Computed values

1. NaSbSeTe (space group R3m), (11-20) face, 10.6 Å thick film: PBE+D3(BJ) (remark: doubtful: it includes the strain energy of another functional's geometry) γ_surf 0.6 J m-2
2. hexagonal tungsten disilicide, (11-20) face, 9.9 Å thick film: DFT (LDA) (remark: doubtful: it includes the strain energy of another functional's geometry) γ_surf 2.4 J m-2
3. InGaAsBi (space group R3m), (11-20) surface, 6.6 Å film: DFT-r2SCAN (remark: doubtful: it includes the strain energy of another functional's geometry) γ_surf 0.5 J m-2
4. MgO (space group Fm-3m), (110) surface, 15.0 Å film: DFT-PBE γ_surf 2.2 J m-2; vs measured: MgO (Fm-3m): mean surface energy = 1 J/m² (298 K)
5. cuprostibite (dicopper antimonide), (100) face, 10.1 Å thick film: DFT-r2SCAN (remark: doubtful: it includes the strain energy of another functional's geometry) γ_surf 0.9 J m-2
6. NbGeCSi (space group P3m1), (11-20) surface, 3.7 Å film: PET-OMAD-S (machine-learned potential) γ_surf 1.4 J m-2
7. face-centered cubic palladium, (001) face, 3.9 Å thick film: MACE-MPA-0 (machine-learned potential) γ_surf 1.5 J m-2; vs measured: Pd (fcc, Fm-3m): mean surface energy = 2.1 J/m²
8. ordered Hf0.5Ti0.5O2 (space group Pmn21), (100) face, 5.8 Å thick film: DFT-PBEsol γ_surf 0.4 J m-2
9. ordered Cd0.5Hg0.5Te (space group P3m1), (11-20) face, 6.9 Å thick film: rSCAN (remark: doubtful: it includes the strain energy of another functional's geometry) γ_surf 0.2 J m-2
10. ordered RuGe0.5Si0.5 (space group P21), (100) face, 19.2 Å thick film: PET-OMat-S (machine-learned potential) γ_surf 1.8 J m-2
11. TaMoN (space group P4/nmm), (100) face, 7.7 Å thick film: DFT (LDA) (remark: doubtful: it includes the strain energy of another functional's geometry) γ_surf 3.8 J m-2
12. layered perovskite KLaTiO4, (100) face, 9.5 Å thick film: DFT-PBEsol γ_surf 0.9 J m-2
13. GeSi2N4 (space group P21/m), (010) face, 5.9 Å thick film: PBE+D3(BJ) (remark: doubtful: it includes the strain energy of another functional's geometry) γ_surf 2.7 J m-2
14. MnP-type PdSn, (100) face, 12.3 Å thick film: DFT (LDA) (remark: doubtful: it includes the strain energy of another functional's geometry) γ_surf 1.6 J m-2
15. B2NP (space group R3m), (11-20) face, 7.3 Å thick film: optB88-vdW (remark: doubtful: it includes the strain energy of another functional's geometry) γ_surf 0.8 J m-2
16. Nb2Mn (space group P-3m1), (0001) surface, 5.7 Å film: DFT (LDA) (remark: doubtful: it includes the strain energy of another functional's geometry) γ_surf 2.5 J m-2